LAK on r²SCAN geometries predicts that an In atom (bonded to 6 O; 2.85 Å from the defect) at interstitial H (charge -1; as H on metal; nearest metals Ga at 1.6 Å, In at 2.5 Å, In at 2.8 Å, In at 3.0 Å and Ga at 3.2 Å) in non-crystalline In-Ga oxide of metal composition In:Ga = 2:1 (remark: such values missed their lab check, which had only other elements; a learned potential made the glass; usually not the lowest form at this charge) has a nuclear quadrupole interaction constant C_Q(¹¹⁵In) of 284 MHz.

r²SCAN+rVV10 predicts that the removal of one surface atom as ZrCl4(g) on hydroxylated (001)-oriented monoclinic ZrO₂ with 7.5 bridging OH nm⁻², plus 5.6 adsorbed HCl nm⁻² (lateral cell area of 1.07 nm²) (remark: not checked against measurements; a rebuilt layer, which a real surface needn't reach; an upper bound) has a minimum removal energy over the sites sampled, any ligands coming from the surface of 5.41 eV.

optB88-vdW//rev-vdW-DF2 gives Si₃H₈_ad on the Si termination of tetragonal WSi₂(112) already bearing Br adatoms at an areal density of 6.4 nm⁻² (simulation cell of 1.24 nm² in the surface plane) (remark: the same calculation in rev-vdW-DF2 missed its lab check on clean surfaces; the surface itself rearranges; the layer has a lower arrangement that the search missed) an E_ad (negative = bound) of -0.61 eV and a coverage-induced change in adsorption energy from the clean surface (positive if weaker) of 0.03 eV.

RPBE on r²SCAN geometries gives the recoil ejection of O from the surface of RuO₂(110) surface without adsorbates (oxygen at the very top of the slab, attached through 2 O–Ru bonds, recoiling perpendicularly outward, 0 K, 1.18 nm² cell) (remark: not checked against measurements) an energy required to fully detach neutral O without re-optimisation of any atomic positions of 5.15 eV.

PBEsol on HSE06 geometries gives Mg on In's site next to Mg on In's site in bixbyite In2O3 (space group Ia-3) (charge -1, spin 1/2, on the In site with 6 O at a mean 2.18 Å and the In site with 6 O at a mean 2.19 Å, about C1 symmetry, nucleus: In with 6 O at 2.12 to 2.27 Å, 2.27 Å from the atom with the most spin) (remark: this charge is never the stable one) an e²Qq/h of ¹¹⁵In of 140 MHz and a spin density integrated over the atom's Voronoi cell of -0.005 electrons.

r²SCAN+rVV10 on rescaled r²SCAN geometries predicts that the bound Ar–vacancy pair, with the vacancy on the Ti site, in Ti₂AlC (space group P6₃/mmc, no. 194) (5 Ti and 7 Al around Ar, one Al relocated from its own site to the Ti sublattice, vacancy creation counted, references Ar(g) and pure Ti) (remark: not checked against measurements) has a heat of solution without zero-point correction of 6.44 eV and a zero-point-corrected dissolution energy (zero-point term from r²SCAN) of 6.47 eV.

r²SCAN ΔSCF on r²SCAN+rVV10 geometries gives an N atom (bonded to 2 C and Ta; N-C 1.46 Å, N-Ta 2.04 Å; one of 3 alike) of intact adsorbed Ta(NMe2)5 on adsorbate-free CoSi₂(111) cut to expose an intact Si-Co-Si sandwich layer (areal coverage of 0.91 per square nanometer) (remark: not checked against measurements; at best metastable, as a reacted form is lower; the hole is probably overscreened in this small cell) a core-level N 1s binding-energy shift (relative to N bonded to 2 C and Ta in gaseous Ta(NMe2)5, a mean over 5 such atoms, after adding the adsorbate-free surface's work function) of 0.56 eV and a final-state (screening) part of the N 1s shift (relative to N bonded to 2 C and Ta in gaseous Ta(NMe2)5, a mean over 5 such atoms, after adding the adsorbate-free surface's work function) of -1.63 eV.

hybrid DFT (HSE06) gives interstitial O near the interface of a-SiO₂ on a-InGaZnO₄ (interface model 2) (5.2 Å inside a-InGaZnO₄ from interface 2, coordinated by 1 O (q = +2) or by 1 Si and 2 Zn (q = -2), E_F = E_V of a-InGaZnO₄, O₂ molecule reference) (remark: one site in one model; its depth differs with its charge; not checked against measurements) an E_form(q = +2) of -0.55 eV, an E_form(q = +1) of 0.10 eV, an E_form(q = -1) of 3.01 eV and an E_form(q = -2) of 4.44 eV.

RPBE predicts that a single Pt adatom at an A step (with a square microfacet) of Co(0001) has a d(Co)_min at the bottom of the step of 2.53 Å, a q_Bader at the step foot of -0.58 e and an absolute Hirshfeld spin magnetic moment at the base of the step of 0.52 Bohr magnetons.

r²SCAN on HSE06 geometries predicts that a Cu interstitial defect paired with N on the O site in α-Al₂O₃ (space group R3̄c, no. 167) (charge +3, spin 3/2, about C1 symmetry, nucleus: Cu with 5 O at 1.91 to 1.98 Å, 1 N at 1.93 Å and 1 Al at 2.28 Å, part of the defect, 1.93 Å from the atom with the most spin) has a spin density integrated over the atom's Voronoi cell of 0.905 electrons.

rev-vdW-DF2 predicts that a 4-atom Pd cluster on α-cristobalite SiO2(101) with 2.4 OSiMe3 and 2.4 OH per nm² (lowest form found, unreacted with the surface) (remark: the same calculation in r2SCAN+rVV10 missed its lab check; may include a change of the surface itself; an atom lies within the surface) has an E_f/atom, referenced to the bulk metal of 1.91 eV and an E_bind per atom, free-atom reference (positive = stable) of 2.11 eV.

rev-vdW-DF2 gives NH2 adsorbed on Ir(211) precovered with 1.8 CH2CHCH2 per nm² (1.09 nm² cell) (remark: this method missed its lab check on clean surfaces) a formation energy ΔE_f with respect to gaseous NH₃ and H₂ of -1.09 eV and a coverage-induced change in adsorption energy from the clean surface (positive if weaker) of 0.22 eV.